First-principles data

According to DFT-LDA, CsCl-type PdAl (+1.6% (001) biaxial strain) (remark: doubtful: the k-mesh, or the interpolation on it, may be too coarse) has an E(ε) − E(0) of 1.825 meV per atom and an average in-plane stress (σxx + σyy)/2 (tensile > 0) of 1.905 GPa.

According to r2SCAN+D3(BJ), SiCl3 (#148) (-2.4% (0001) biaxial strain) has an E(ε) − E(0) of 3.491 meV per atom and an average in-plane stress (σxx + σyy)/2 (tensile > 0) of -0.686 GPa.

At the DFT (r2SCAN) level, Rb2Al2BiAsH2 (#6) (uniaxial [010] strain of -2.4%, laterally clamped) shows an E(ε) − E(0) of 3.427 meV per atom and an axial stress under uniaxial loading (tensile positive) of -1.724 GPa.

According to DFT (r2SCAN), TaNbN (#8) (-1.5% (001) biaxial strain) (remark: doubtful) has an E(ε) − E(0) of 8.818 meV per atom.

At the DFT (PBEsol) level, ordered Zn0.5Hg0.5S0.25Se0.75 (#156) (+2.4% (0001) biaxial strain) shows an E(ε) − E(0) of 7.796 meV per atom and an average in-plane stress (σxx + σyy)/2 (tensile > 0) of 2.234 GPa.

According to DFT (PBEsol), Sc6RuTe2 (#189) (-0.75% [1-100] uniaxial strain) has an E(ε) − E(0) of 0.248 meV per atom and an axial stress under uniaxial loading (tensile positive) of -0.421 GPa.

At the DFT (r2SCAN) level, Ba2ZnSeO6 (Fm-3m) (+2.4% uniaxial strain along [001], other dimensions held) shows an E(ε) − E(0) of 2.842 meV per atom and an axial stress under uniaxial loading (tensile positive) of 3.271 GPa.

At the PET-OMat-S (machine-learned potential) level, SrHg2Ga2 (P4/nmm) (+2% biaxial strain in the (110) plane) shows an E(ε) − E(0) of 3.554 meV per atom and an average in-plane stress (σxx + σyy)/2 (tensile > 0) of 1.136 GPa.